Calculated properties

r2SCAN, from the Fermi surface predicts that Ni18AlO38 (space group P-3) has an average Drude plasma frequency of 0.57 eV.